First-principles data

At the EV93 level, RbKSe5 in Cm shows a hole mass (harmonic mean over directions) of 0.522 m_e. According to rev-vdW-DF2, HgPb2Cl4 in C2/m has a volume of 37 Å³/atom. At the DFT-HSE06 level, Mg2PbSiAs4 in I-4 (remark: without LO-TO splitting) shows a top optical phonon of 386 cm-1. According to r2SCAN+SOC, Sc2Rh3In2 in R-3m has a density of states within about 0.2 eV of the Fermi level of 0.482 states/eV per atom. According to DFT-r2SCAN, TaCu3 in I4/mmm (at the lattice parameters of TaNi3) has a theoretical band gap of 0.0 eV. According to DFT-PBEsol, Mo2W7 in P-3m1 has a density of states within about 0.2 eV of the Fermi level of 0.497 states/eV per atom, a shear modulus (Hill average) of 155.4 GPa, a Young's modulus (Hill average) of 400.3 GPa, an elastic constant C11 of 516.8 GPa, an elastic constant C12 of 208.0 GPa and an elastic constant C13 of 214.1 GPa. According to DFT-PBEsol, Ga3NPAs in P3m1 (at 15 GPa) has a theoretical band gap of 0.0 eV. At the DFT-PBEsol level, CuWSe4 in P2/c (remark: without LO-TO splitting) shows a top optical phonon of 245 cm-1.